First-principles data

## (310)-oriented Ba7Sr4Ca surface [C2/m], outermost layer Ba7Sr4Ca, subsurface Ba7Sr4Ca
r2SCAN meta-GGA results
scalar surface stress ½ Tr f (positive if tensile): 0.0 N/m

## (001)-oriented triclinic bismuth tantalate surface, outermost layer O, subsurface Bi, O, O, Ta and O
r2SCAN meta-GGA results
scalar surface stress ½ Tr f (positive if tensile): 0.2 N/m

## Hf2ZrPtAu2Al3 [Amm2], (010) surface, ending in Hf over Au
r2SCAN meta-GGA results
scalar surface stress ½ Tr f (positive if tensile): 1.5 N/m

## (10-12)-oriented BiRhGeO6 surface [P-31c], outermost layer 2 O, subsurface 2 O and RhGe
r2SCAN meta-GGA results
scalar surface stress ½ Tr f (positive if tensile): -0.3 N/m

## LaCuZn2 [Cmcm], (010) surface, ending in La over 2 Zn
r2SCAN meta-GGA results
scalar surface stress ½ Tr f (positive if tensile): 1.4 N/m

## (103)-oriented La6Sn3O2 surface [I4/mmm], outermost layer Sn, subsurface 2 La
r2SCAN meta-GGA results
scalar surface stress ½ Tr f (positive if tensile): 1.2 N/m

## (110)-oriented NiAsSe surface [P213], outermost layer a half-occupied layer of Se, subsurface Ni2AsSe
r2SCAN meta-GGA results
scalar surface stress ½ Tr f (positive if tensile): 1.3 N/m

## (11-1)-oriented SnMoO2 surface [C2/m], outermost layer O, subsurface SnMo
r2SCAN+rVV10 results
scalar surface stress ½ Tr f (positive if tensile): 0.1 N/m

## (210)-oriented TiPtSi surface [Pnma], outermost layer Si, subsurface Ti
r2SCAN meta-GGA results
scalar surface stress ½ Tr f (positive if tensile): 2.7 N/m

## diindium pentatelluride(I), (010) face, outermost layer Te, subsurface Te and Te
r2SCAN+rVV10 results
scalar surface stress ½ Tr f (positive if tensile): 0.2 N/m

## (100)-oriented NdPt2 surface [Fd-3m], outermost layer a half-occupied layer of Nd, subsurface 2 Pt
r2SCAN meta-GGA results
scalar surface stress ½ Tr f (positive if tensile): 1.3 N/m

## (001)-oriented rutile tantalum dioxide surface [P42/mnm], outermost layer a half-occupied layer of TaO2, subsurface TaO2
r2SCAN meta-GGA results
scalar surface stress ½ Tr f (positive if tensile): 2.2 N/m

## (001)-oriented YbPd2Ge2 surface [I4/mmm], outermost layer a half-occupied layer of Yb, subsurface Ge
r2SCAN meta-GGA results
scalar surface stress ½ Tr f (positive if tensile): 0.6 N/m

## (0001)-oriented Hf3NbC4 surface [R-3m], outermost layer a half-occupied layer of Nb, subsurface C
r2SCAN meta-GGA results
scalar surface stress ½ Tr f (positive if tensile): -2.1 N/m

## (001)-oriented NpPt surface [Cmcm], outermost layer NpPt, subsurface NpPt
r2SCAN meta-GGA results
scalar surface stress ½ Tr f (positive if tensile): 0.8 N/m

## Na2MgPb [P63/mmc], (10-10) surface, ending in half a plane of Mg over Na2Pb
r2SCAN meta-GGA results
scalar surface stress ½ Tr f (positive if tensile): 0.4 N/m

## (111)-oriented L12 NiPt3 surface, outermost layer NiPt3, subsurface NiPt3
r2SCAN meta-GGA results
scalar surface stress ½ Tr f (positive if tensile): 3.6 N/m

## (010)-oriented Sc5S7 surface [C2/m], outermost layer Sc5S7, subsurface Sc5S7
r2SCAN meta-GGA results
scalar surface stress ½ Tr f (positive if tensile): 0.8 N/m

## (011)-oriented Nd2US5 surface [Pnma], outermost layer Nd, subsurface S
r2SCAN meta-GGA results
remark: 4f levels left out
scalar surface stress ½ Tr f (positive if tensile): 1.1 N/m

## (001)-oriented ScRhGe surface [Pnma], outermost layer Sc, subsurface Ge
r2SCAN meta-GGA results
scalar surface stress ½ Tr f (positive if tensile): 0.8 N/m

## (11-1)-oriented Na2PdF4 surface [P21/c], outermost layer F, subsurface F and F
r2SCAN meta-GGA results
scalar surface stress ½ Tr f (positive if tensile): 0.3 N/m

## (101)-oriented CaRhIn surface [Pnma], outermost layer CaRh, subsurface Ca
r2SCAN meta-GGA results
scalar surface stress ½ Tr f (positive if tensile): 0.8 N/m

## TaW [Pm-3m], (100) surface, ending in half a plane of Ta over W
r2SCAN meta-GGA results
scalar surface stress ½ Tr f (positive if tensile): 2.7 N/m

## molybdenum diphosphide (MoP2) [Cmc21], (100) face, outermost layer MoP2, subsurface MoP2
r2SCAN meta-GGA results
scalar surface stress ½ Tr f (positive if tensile): 1.0 N/m

## (010)-oriented YVB4 surface [Pbam], outermost layer 2 B, subsurface Y
r2SCAN meta-GGA results
scalar surface stress ½ Tr f (positive if tensile): -0.3 N/m

## BaPdAs [P-6m2], (0001) surface, ending in half a plane of Ba over PdAs
r2SCAN+rVV10 results
scalar surface stress ½ Tr f (positive if tensile): 0.2 N/m

## (101)-oriented NpPd2Si2 surface [I4/mmm], outermost layer a half-occupied layer of Np, subsurface Pd
r2SCAN meta-GGA results
scalar surface stress ½ Tr f (positive if tensile): 0.8 N/m

## (310)-oriented Th2AlH4 surface [I4/mcm], outermost layer H, subsurface Th
r2SCAN meta-GGA results
scalar surface stress ½ Tr f (positive if tensile): 1.3 N/m

## LaPd5 [P6/mmm], (10-11) surface, ending in half a plane of Pd over Pd and LaPd2
r2SCAN meta-GGA results
scalar surface stress ½ Tr f (positive if tensile): 1.3 N/m

## (110)-oriented ScSn3 surface [Cmcm], outermost layer Sn, subsurface Sn, Sn and Sc
r2SCAN meta-GGA results
scalar surface stress ½ Tr f (positive if tensile): 0.9 N/m

## (11-20)-oriented AgMo6S8 Chevrel phase surface, outermost layer S, subsurface MoS
r2SCAN meta-GGA results
scalar surface stress ½ Tr f (positive if tensile): 0.3 N/m

## (010)-oriented ScFeB4 surface [Pbam], outermost layer B, subsurface B and Sc
r2SCAN meta-GGA results
scalar surface stress ½ Tr f (positive if tensile): 0.5 N/m